First-principles data

r2SCAN+D3(BJ)-ATM predicts that the (010) surface of LaAsS in Pnma (3.9 Å film) (remark: doubtful) has a work function of 4.92 eV.
r2SCAN predicts that a (010)-oriented surface of orthorhombic SrAuIn in Pnma, no. 62 (4.7 Å slab) has a work function of 2.93 eV.